Task: estimate the HSE06 (partly with r²SCAN force constants) + T-matrix and Boltzmann transport result for the point defect Zr_Ga in indium gallium zinc oxide in R3m (ordered model, q = +1, n_def = 1×10²⁰ cm⁻³, without phonon-carrier scattering) (remark: the same calculation in r2SCAN missed its lab check on dopants that give free carriers; the defect's scattering is probably a little low; the real, disordered material conducts heat much less well).
Answer: mean phonon-defect scattering rate at 0.5 THz (force-constant perturbation only) 0.0038 ns⁻¹, mean phonon-defect scattering rate at 1 THz (force-constant perturbation only) 0.061 ns⁻¹, mean phonon-defect scattering rate at 1.5 THz (force-constant perturbation only) 0.32 ns⁻¹, mean phonon-defect scattering rate at 2 THz (force-constant perturbation only) 1.1 ns⁻¹, mean phonon-defect scattering rate at 3 THz (force-constant perturbation only) 34 ns⁻¹ and mean phonon-defect scattering rate at 4 THz (force-constant perturbation only) 22 ns⁻¹

Q: What does r²SCAN + T-matrix and Boltzmann transport give for the point defect Sb_Zn in zinc oxide (charge state +3, free-carrier scattering neglected, defect concentration 1 × 10²⁰ cm⁻³) (remark: this method missed its lab check on dopants that give free carriers; the defect's scattering is probably a little low; the change in the bonds probably reaches beyond the atoms calculated)?
A: The mean phonon-defect scattering rate at 1.5 THz (force-constant perturbation only) is 45 ns⁻¹, the mean phonon-defect scattering rate at 2 THz (force-constant perturbation only) is 55 ns⁻¹, the mean phonon-defect scattering rate at 3 THz (force-constant perturbation only) is 100 ns⁻¹ and the mean phonon-defect scattering rate at 4 THz (force-constant perturbation only) is 89 ns⁻¹.

Q: What does HSE06 (partly with r²SCAN force constants) + T-matrix and Boltzmann transport give for the point defect Ti_Si in 4H-silicon carbide (4H phase, k-type Si position, uncharged, defect conc. 1E20/cm3) (remark: the same calculation in r2SCAN missed its lab check; from a small supercell, whose images affect the defect strongly)?
A: The mean phonon-defect scattering rate at 2 THz (force-constant perturbation only) is 0.17 ns⁻¹, the mean phonon-defect scattering rate at 3 THz (force-constant perturbation only) is 0.85 ns⁻¹, the mean phonon-defect scattering rate at 4 THz (force-constant perturbation only) is 2.9 ns⁻¹, the mean phonon-defect scattering rate at 6 THz (force-constant perturbation only) is 24 ns⁻¹, the mean phonon-defect scattering rate at 8 THz (force-constant perturbation only) is 100 ns⁻¹ and the mean phonon-defect scattering rate at 12 THz (force-constant perturbation only) is 29 ns⁻¹.

Q: What does HSE06 (partly with r²SCAN force constants) + T-matrix and Boltzmann transport give for the point defect Ni_Ga in monoclinic gallium oxide (octahedral Ga site, charge -1, 2 unpaired electrons, no free-carrier scattering, 1e20 defects/cm³) (remark: the same calculation in r2SCAN missed its lab check on dopants that give free carriers; the defect's scattering is probably a little low; leaves out scattering by the defect's spin or reorientation)?
A: The mean phonon-defect scattering rate at 1.5 THz (force-constant perturbation only) is 0.19 ns⁻¹, the mean phonon-defect scattering rate at 2 THz (force-constant perturbation only) is 0.77 ns⁻¹, the mean phonon-defect scattering rate at 3 THz (force-constant perturbation only) is 3.4 ns⁻¹, the mean phonon-defect scattering rate at 4 THz (force-constant perturbation only) is 15 ns⁻¹ and the mean phonon-defect scattering rate at 6 THz (force-constant perturbation only) is 20 ns⁻¹.

Task: estimate the r²SCAN + T-matrix and Boltzmann transport result for the point defect Cl_O in α-alumina (charge state +1, free-carrier scattering neglected, defect concentration 1 × 10²⁰ cm⁻³) (remark: this method missed its lab check on dopants that give free carriers; the defect's scattering is probably a little low).
Answer: mean phonon-defect scattering rate at 2 THz (force-constant perturbation only) 0.24 ns⁻¹, mean phonon-defect scattering rate at 3 THz (force-constant perturbation only) 1.3 ns⁻¹, mean phonon-defect scattering rate at 4 THz (force-constant perturbation only) 4.5 ns⁻¹, mean phonon-defect scattering rate at 6 THz (force-constant perturbation only) 53 ns⁻¹, mean phonon-defect scattering rate at 8 THz (force-constant perturbation only) 110 ns⁻¹ and mean phonon-defect scattering rate at 12 THz (force-constant perturbation only) 140 ns⁻¹

Task: estimate the r²SCAN + T-matrix and Boltzmann transport result for the point defect P_Ga in gallium arsenide (charge state +2, free-carrier scattering neglected, defect concentration 1 × 10²⁰ cm⁻³) (remark: this method missed its lab check on dopants that give free carriers; the defect's scattering is probably a little low).
Answer: mean phonon-defect scattering rate at 0.5 THz (force-constant perturbation only) 0.0042 ns⁻¹, mean phonon-defect scattering rate at 1 THz (force-constant perturbation only) 0.074 ns⁻¹, mean phonon-defect scattering rate at 1.5 THz (force-constant perturbation only) 0.71 ns⁻¹, mean phonon-defect scattering rate at 2 THz (force-constant perturbation only) 12 ns⁻¹, mean phonon-defect scattering rate at 3 THz (force-constant perturbation only) 31 ns⁻¹ and mean phonon-defect scattering rate at 4 THz (force-constant perturbation only) 11 ns⁻¹

Task: estimate the PBEsol (partly with r²SCAN force constants) + T-matrix and Boltzmann transport result for Sb on Si's site in beta-Si3N4 in P63/m (charge -1, Sb relaxed off the site, like an interstitial beside a vacancy, no free-carrier scattering, 1e20 defects/cm³) (remark: the same calculation in r2SCAN missed its lab check on dopants that give free carriers; the defect's scattering is probably a little low; this method makes the pure crystal's conductivity far too high).
Answer: mean phonon-defect scattering rate at 2 THz (force-constant perturbation only) 1.6 ns⁻¹, mean phonon-defect scattering rate at 3 THz (force-constant perturbation only) 17 ns⁻¹, mean phonon-defect scattering rate at 4 THz (force-constant perturbation only) 20 ns⁻¹, mean phonon-defect scattering rate at 6 THz (force-constant perturbation only) 170 ns⁻¹, mean phonon-defect scattering rate at 8 THz (force-constant perturbation only) 180 ns⁻¹ and mean phonon-defect scattering rate at 12 THz (force-constant perturbation only) 150 ns⁻¹

Q: What does HSE06 (partly with r²SCAN force constants) + T-matrix and Boltzmann transport give for H on P's site in zinc-blende GaP in F-43m (charge +2, H relaxed off the site, no free-carrier scattering, 1e20 defects/cm³) (remark: the same calculation in r2SCAN missed its lab check on dopants that give free carriers; the defect's scattering is probably a little low; rough, as an atom is too loosely held to be harmonic)?
A: The mean phonon-defect scattering rate at 0.5 THz (force-constant perturbation only) is 0.17 ns⁻¹, the mean phonon-defect scattering rate at 1 THz (force-constant perturbation only) is 4.5 ns⁻¹, the mean phonon-defect scattering rate at 1.5 THz (force-constant perturbation only) is 110 ns⁻¹, the mean phonon-defect scattering rate at 2 THz (force-constant perturbation only) is 110 ns⁻¹ and the mean phonon-defect scattering rate at 3 THz (force-constant perturbation only) is 93 ns⁻¹.

Q: What does PBEsol (partly with r²SCAN force constants) + T-matrix and Boltzmann transport give for P on Hf's site in monoclinic HfO2 in P21/c (charge -1, P relaxed off the site, no free-carrier scattering, 1e20 defects/cm³) (remark: the same calculation in r2SCAN missed its lab check on dopants that give free carriers; the defect's scattering is probably a little low; the host's anharmonic force constants fit less well than usual)?
A: The mean phonon-defect scattering rate at 1.5 THz (force-constant perturbation only) is 3.2 ns⁻¹, the mean phonon-defect scattering rate at 2 THz (force-constant perturbation only) is 15 ns⁻¹, the mean phonon-defect scattering rate at 3 THz (force-constant perturbation only) is 64 ns⁻¹, the mean phonon-defect scattering rate at 4 THz (force-constant perturbation only) is 66 ns⁻¹, the mean phonon-defect scattering rate at 6 THz (force-constant perturbation only) is 76 ns⁻¹ and the mean phonon-defect scattering rate at 8 THz (force-constant perturbation only) is 98 ns⁻¹.

Q: What does r²SCAN + T-matrix and Boltzmann transport give for interstitial Li in zinc-blende BP in F-43m (charge +1, no free-carrier scattering, 1e20 defects/cm³) (remark: this method missed its lab check on dopants that give free carriers)?
A: The mean phonon-defect scattering rate at 1.5 THz (force-constant perturbation only) is 0.0060 ns⁻¹, the mean phonon-defect scattering rate at 2 THz (force-constant perturbation only) is 0.019 ns⁻¹, the mean phonon-defect scattering rate at 3 THz (force-constant perturbation only) is 0.11 ns⁻¹, the mean phonon-defect scattering rate at 4 THz (force-constant perturbation only) is 0.37 ns⁻¹, the mean phonon-defect scattering rate at 6 THz (force-constant perturbation only) is 3.2 ns⁻¹ and the mean phonon-defect scattering rate at 8 THz (force-constant perturbation only) is 25 ns⁻¹.

Q: What does PBEsol (partly with r²SCAN force constants) + T-matrix and Boltzmann transport give for the point defect Si_In in indium arsenide (charge state +1, free-carrier scattering neglected, defect concentration 1 × 10²⁰ cm⁻³) (remark: the same calculation in r2SCAN missed its lab check on dopants that give free carriers; the defect's scattering is probably a little low; the host's gap nearly or wholly closes in this functional)?
A: The mean phonon-defect scattering rate at 0.5 THz (force-constant perturbation only) is 0.032 ns⁻¹, the mean phonon-defect scattering rate at 1 THz (force-constant perturbation only) is 1.7 ns⁻¹, the mean phonon-defect scattering rate at 1.5 THz (force-constant perturbation only) is 31 ns⁻¹ and the mean phonon-defect scattering rate at 2 THz (force-constant perturbation only) is 48 ns⁻¹.

Task: estimate the r²SCAN + T-matrix and Boltzmann transport result for the point defect P_Al in aluminum arsenide (charge state +2, free-carrier scattering neglected, defect concentration 1 × 10²⁰ cm⁻³) (remark: this method missed its lab check on dopants that give free carriers; the defect's scattering is probably a little low).
Answer: mean phonon-defect scattering rate at 0.5 THz (force-constant perturbation only) 0.0031 ns⁻¹, mean phonon-defect scattering rate at 1 THz (force-constant perturbation only) 0.078 ns⁻¹, mean phonon-defect scattering rate at 1.5 THz (force-constant perturbation only) 0.54 ns⁻¹, mean phonon-defect scattering rate at 2 THz (force-constant perturbation only) 3.8 ns⁻¹, mean phonon-defect scattering rate at 3 THz (force-constant perturbation only) 44 ns⁻¹ and mean phonon-defect scattering rate at 4 THz (force-constant perturbation only) 27 ns⁻¹

Q: What does r²SCAN + T-matrix and Boltzmann transport give for the point defect Mo_B in c-boron arsenide (charge state -1, free-carrier scattering neglected, defect concentration 1 × 10²⁰ cm⁻³) (remark: this method missed its lab check on dopants that give free carriers)?
A: The mean phonon-defect scattering rate at 1.5 THz (force-constant perturbation only) is 0.34 ns⁻¹, the mean phonon-defect scattering rate at 2 THz (force-constant perturbation only) is 1.1 ns⁻¹, the mean phonon-defect scattering rate at 3 THz (force-constant perturbation only) is 7.6 ns⁻¹, the mean phonon-defect scattering rate at 4 THz (force-constant perturbation only) is 130 ns⁻¹, the mean phonon-defect scattering rate at 6 THz (force-constant perturbation only) is 78 ns⁻¹ and the mean phonon-defect scattering rate at 8 THz (force-constant perturbation only) is 39 ns⁻¹.

Task: estimate the HSE06 (partly with r²SCAN force constants) + T-matrix and Boltzmann transport result for Be on Mg's site in MgO in Fm-3m (neutral, Be relaxed off the site, 1e20 defects/cm³) (remark: the same calculation in r2SCAN missed its lab check).
Answer: mean phonon-defect scattering rate at 2 THz (force-constant perturbation only) 0.54 ns⁻¹, mean phonon-defect scattering rate at 3 THz (force-constant perturbation only) 3.2 ns⁻¹, mean phonon-defect scattering rate at 4 THz (force-constant perturbation only) 16 ns⁻¹, mean phonon-defect scattering rate at 6 THz (force-constant perturbation only) 160 ns⁻¹, mean phonon-defect scattering rate at 8 THz (force-constant perturbation only) 91 ns⁻¹ and mean phonon-defect scattering rate at 12 THz (force-constant perturbation only) 130 ns⁻¹

Task: estimate the r²SCAN + T-matrix and Boltzmann transport result for the point defect S_N in gallium nitride (charge state +1, free-carrier scattering neglected, defect concentration 1 × 10²⁰ cm⁻³) (remark: this method missed its lab check on dopants that give free carriers; the defect's scattering is probably a little low).
Answer: mean phonon-defect scattering rate at 1 THz (force-constant perturbation only) 0.015 ns⁻¹, mean phonon-defect scattering rate at 1.5 THz (force-constant perturbation only) 0.089 ns⁻¹, mean phonon-defect scattering rate at 2 THz (force-constant perturbation only) 0.36 ns⁻¹, mean phonon-defect scattering rate at 3 THz (force-constant perturbation only) 4.2 ns⁻¹, mean phonon-defect scattering rate at 4 THz (force-constant perturbation only) 57 ns⁻¹ and mean phonon-defect scattering rate at 6 THz (force-constant perturbation only) 38 ns⁻¹

Task: estimate the PBEsol (partly with r²SCAN force constants) + T-matrix and Boltzmann transport result for the point defect Li_Ge in germanium (defect conc. 1E20/cm3, q = -1, 2 unpaired e⁻, excl. free-carrier scattering) (remark: the same calculation in r2SCAN missed its lab check on dopants that give free carriers; leaves out scattering by the defect's spin or reorientation; rough, as its electronic state depends on the k-points; the host's gap nearly or wholly closes in this functional; rough, as an atom is too loosely held to be harmonic).
Answer: mean phonon-defect scattering rate at 0.5 THz (force-constant perturbation only) 0.58 ns⁻¹, mean phonon-defect scattering rate at 1 THz (force-constant perturbation only) 230 ns⁻¹, mean phonon-defect scattering rate at 1.5 THz (force-constant perturbation only) 130 ns⁻¹, mean phonon-defect scattering rate at 2 THz (force-constant perturbation only) 92 ns⁻¹, mean phonon-defect scattering rate at 3 THz (force-constant perturbation only) 87 ns⁻¹ and mean phonon-defect scattering rate at 4 THz (force-constant perturbation only) 160 ns⁻¹